{"compound": "Ca6As3O2", "space_group": "I4/mmm", "method": "r2SCAN", "incompressibility [GPa]": 60}
{"compound": "CdMoO₆P", "space_group": "P2₁/c, no. 14", "method": "r2SCAN+U", "incompressibility [GPa]": 116}
{"compound": "Ca2MnN3", "space_group": "C2/c", "method": "r2SCAN", "incompressibility [GPa]": 101}
{"compound": "Tl₆TeO₁₂", "space_group": "R3̄, no. 148", "method": "r2SCAN", "incompressibility [GPa]": 137}